{"formula": "single Sn adatom at a square-microfacet (A-type) step on the Hf(0001) surface", "xc": "transition-state theory on RPBE with PBEsol's prefactor", "remark": "the same calculation in r2SCAN+rVV10 missed its lab check on barriers; the slab's magnetism may be an artefact; only a scale, as the barrier is under 3 kT", "rate per path of hopping on the terrace (400 °C) [s⁻¹]": 1.1e+11}